formula; case; functional; remark; EB(Hf 4f7/2) − EB(substrate Hf 4f7/2) [eV]
monoclinic HfO2(-111) fluorinated to 18.3 F atoms/nm²; "surface Hf atom (bonded to 3 O and 5 F, and to N of the adsorbate; 1.6 Å below the adsorbate-free surface's top heavy atom) beside intact adsorbed Zr(NMe2)4, coverage 0.76 per nm²"; HSE06 ΔSCF on r²SCAN+rVV10 geometries; "its lab check passed, but had no case like this; the surface is metastable, as it has a lower form; a bond of the surface opens; less sure, as electrons probably drifted into a level that the hole pulls down; less sure for a transition metal in a compound"; 1.24